A neutral Ge vacancy (site 1 of 2) in Si2CGe (P3m1) (32-atom cell) was studied in DFT (PBEsol), where its average outward displacement of the defect's nearest neighbors equals -0.492 Å and its max. displacement of host atoms equals 0.561 Å.